Calculated properties

With r²SCAN on HSE06 geometries, we obtain for interstitial Zr in diamond cubic Si (Fd-3m) (charge +2, spin 1, about C3v symmetry, nucleus: Si with 4 Si at 2.35 to 2.36 Å, 5.97 Å from the atom with the most spin, mean of 3 alike) a net spin on the atom (in its Voronoi cell) of 0.006 electrons. With HSE06, we obtain for Fe(i) in β-Si3N4 (P63/m, #176) (charge -2, spin 1, about Cs symmetry, nucleus: Si with 4 N at 1.80 to 1.82 Å and 1 Fe at 2.42 Å, 2.42 Å from the atom with the most spin) a net spin on the atom (in its Voronoi cell) of -0.071 electrons, a net s spin on the atom (in its PAW sphere) of -0.012 electrons, a net p spin on the atom (in its PAW sphere) of -0.020 electrons and a net d spin on the atom (in its PAW sphere) of -0.010 electrons. With PBEsol on HSE06 geometries, we obtain for Au(Hf) in monoclinic HfO2 (P21/c, #14) (charge 0, spin 1/2, about C1 symmetry, nucleus: Hf with 7 O at 2.04 to 2.25 Å, 3.49 Å from the atom with the most spin) (remark: this charge is never the stable one) a net spin on the atom (in its Voronoi cell) of -0.001 electrons. Calculations on F on O's site next to interstitial H in HfZrO4 (Pc) (polar orthorhombic phase, Hf and Zr in alternate (001) planes, charge -1, spin 1/2, on the O site with 1 Hf and 2 Zr at a mean 2.11 Å, about C1 symmetry, nucleus: Hf with 7 O at 2.04 to 2.25 Å, 3.45 Å from the atom with the most spin) with PBEsol on HSE06 geometries (remark: this charge is never the stable one) yield a net spin on the atom (in its Voronoi cell) of 0.007 electrons. With DD-PBE0 on HSE06 geometries, we obtain for C(La) in hexagonal La2O3 (P-3m1, #164) (charge +3, spin 1, about C1 symmetry, nucleus: La with 7 O at 2.35 to 2.77 Å, 2.77 Å from the atom with the most spin) (remark: a lower, rearranged state exists; not fully relaxed) a net spin on the atom (in its Voronoi cell) of -0.008 electrons. Calculations on Cu(Ti) in anatase (TiO2) (charge 0, spin 3/2, about C2v symmetry, nucleus: Cu with 6 O at 1.96 to 2.02 Å, part of the defect and with the most spin) with r²SCAN on HSE06 geometries (remark: a lower, rearranged state exists) yield a net spin on the atom (in its Voronoi cell) of 1.021 electrons. Calculations on a vacancy of P in zinc-blende InP (F-43m) (charge +2, spin 1/2, about C3v symmetry, nucleus: P with 4 In at 2.51 to 2.59 Å, 5.05 Å from the atom with the most spin, mean of 3 alike) with r²SCAN on HSE06 geometries (remark: this charge is never the stable one) yield a net spin on the atom (in its Voronoi cell) of 0.017 electrons. With PBEsol on HSE06 geometries, we obtain for V(Si) in HfSiO4 (I41/amd, #141) (charge -3, spin 1/2, about Cs symmetry, nucleus: Hf with 8 O at 1.91 to 2.35 Å, 4.5 Å from the atom with the most spin) (remark: this charge is never the stable one) a net spin on the atom (in its Voronoi cell) of 0.003 electrons. With r²SCAN on HSE06 geometries, we obtain for B on Ge's site next to a vacancy of Si in zinc-blende SiGe (F-43m) (an ordered alloy, charge -1, spin 1, about C3v symmetry, nucleus: Si with 4 Ge at 2.40 to 2.41 Å, 6.17 Å from the atom with the most spin, mean of 3 alike) (remark: the ground state is unsure) a net spin on the atom (in its Voronoi cell) of 0.012 electrons. With PBEsol on HSE06 geometries, we obtain for O on P's site in zinc-blende GaP (F-43m) (charge 0, spin 1/2, about C3v symmetry, nucleus: P with 4 Ga at 2.36 to 2.38 Å, 8.03 Å from the atom with the most spin, mean of 6 alike) a net spin on the atom (in its Voronoi cell) of 0.004 electrons. Calculations on the B(Si)–V(N) center in sinoite (Si2N2O) (charge -1, spin 1/2, about C1 symmetry, nucleus: Si with 1 O at 1.62 Å and 3 N at 1.73 to 1.74 Å, 2.91 Å from the atom with the most spin) with HSE06 (remark: this charge is never the stable one) yield a net spin on the atom (in its Voronoi cell) of 0.009 electrons, a net s spin on the atom (in its PAW sphere) of 0.004 electrons, a net p spin on the atom (in its PAW sphere) of 0.004 electrons and a net d spin on the atom (in its PAW sphere) of 0.001 electrons. With r²SCAN on HSE06 geometries, we obtain for the N(C)–O(i) center in 4H-SiC (P63mc, #186) (4H polytype, charge 0, spin 1/2, on the quasi-cubic site of C, about Cs symmetry, nucleus: Si with 1 N at 1.81 Å and 3 C at 1.87 Å, 2.73 Å from the atom with the most spin) (remark: this charge is never the stable one) a net spin on the atom (in its Voronoi cell) of 0.059 electrons. With PBEsol on HSE06 geometries, we obtain for the N(As)–V(As) center in GaAs (charge 0, spin 1/2, about C1 symmetry, nucleus: Ga with 4 As at 2.45 to 2.46 Å, 4.09 Å from the atom with the most spin) (remark: this charge is never the stable one) a net spin on the atom (in its Voronoi cell) of 0.021 electrons. With PBEsol on HSE06 geometries, we obtain for the C(Si)–P(Si) center in α-quartz SiO2 (charge 0, spin 1/2, about C1 symmetry, nucleus: Si with 4 O at 1.61 to 1.63 Å, 2.7 Å from the atom with the most spin) (remark: this charge is never the stable one) a net spin on the atom (in its Voronoi cell) of 0.006 electrons. With r²SCAN on HSE06 geometries, we obtain for Si on N's site in wurtzite AlN (P63mc) (charge +1, spin 1, about Cs symmetry, nucleus: N with 4 Al at 1.86 to 1.89 Å, 3.05 Å from the atom with the most spin) a net spin on the atom (in its Voronoi cell) of 0.053 electrons. Calculations on Co on Zn's site in wurtzite ZnO (P63mc) (charge 0, spin 3/2, about C3v symmetry, nucleus: Co with 4 O at 1.97 to 1.99 Å, part of the defect and with the most spin) with r²SCAN on HSE06 geometries yield a net spin on the atom (in its Voronoi cell) of 2.650 electrons.